Calculated properties

YInGa2O6 (R3, No. 146) by MACE-MPA-0 (machine-learned potential) => bulk modulus B 138 GPa
Mn2OS (P21/m) by DFT (PBE) (remark: doubtful: it includes the strain energy of another functional's geometry) => ΔE_f -1.1 eV per atom
cubic cesium antimonide (Fm-3m, No. 225) by PBE0 => calculated bandgap energy 2.1 eV; vs measured: band gap = 1.6 eV (DO3)
W2MoSi6 (C222), +1.6% biaxial strain in the (100) plane by DFT (PBE) (remark: without LO-TO splitting) => ω_max(Γ) 394 1/cm